tetragonal P42/nmc phase of ZrO₂ with 1.56% of the O sublattice left vacant without charge compensation, coherent with the polar phase's (111) plane at +2% biaxial strain, in its own energetically preferred orientation, Zr₃₂O₆₃ simulation cell; r²SCAN+rVV10; mean bond length of Zr: 2.149 Å